First-principles data

crystal  space group  system  method  remark  result  experiment
α-quartz SiO2  P3221  -  PBEsol  -  lowest zone-centre optic mode frequency (negative when imaginary) 121.5 cm^-1; mean high-frequency relative permittivity 2.481; orientationally averaged refractive index in the long-wavelength limit 1.575; linear birefringence (e-ray index minus o-ray index) 0.009  electronic permittivity = 2.4 (α-quartz), refractive index = 1.55 (quartz, visible range), size of the birefringence = 0.009 (quartz, amethyst quartz)
α-lithium metaaluminate  -  +1.6% uniaxial strain along [1-100]  CHGNet 0.3.0+D3(BJ) (machine-learned potential)  -  lowest zone-centre optic mode frequency (negative when imaginary) 259.4 cm^-1  -
Ni6MoSi6  P6/mmm  -1.2% biaxial strain in the (0001) plane  MACE-MPA-0 (machine-learned potential)  -  lowest zone-centre optic mode frequency (negative when imaginary) -45.91 cm^-1  -
orthorhombic MoMn5Ir2  Amm2  -  MACE-MPA-0 (machine-learned potential)  -  lowest zone-centre optic mode frequency (negative when imaginary) 71.88 cm^-1  -
orthorhombic BiVO4 (bismuth orthovanadate)  Cmmm  -  PET-OMAD-S (machine-learned potential)  -  lowest zone-centre optic mode frequency (negative when imaginary) -377.2 cm^-1  -
tetragonal CuGaS2 (copper gallium disulfide)  P4/mmm  +3% uniaxial strain along [001]  PBEsol  doubtful  lowest zone-centre optic mode frequency (negative when imaginary) 31.31 cm^-1  -
hexagonal FeTaN2  P-6m2  -  PET-OMat-S (machine-learned potential)  -  lowest zone-centre optic mode frequency (negative when imaginary) 102.2 cm^-1  -
Na2CoGaO4  C2/m  +1.6% uniaxial strain along [010]  PBEsol  -  lowest zone-centre optic mode frequency (negative when imaginary) 175.7 cm^-1  -
monoclinic HfIr2NiSi4  Pm  -  PET-OMat-S (machine-learned potential)  -  lowest zone-centre optic mode frequency (negative when imaginary) 66.19 cm^-1  -
AlAs  P63/mmc  -  rev-vdW-DF2  -  lowest zone-centre optic mode frequency (negative when imaginary) -129.6 cm^-1  -
ZrTiPd2Sn2  P-4m2  -  r²SCAN  -  lowest zone-centre optic mode frequency (negative when imaginary) 101.4 cm^-1  -
SrZnSi3  I4mm  -  r²SCAN  -  lowest zone-centre optic mode frequency (negative when imaginary) 111.4 cm^-1  -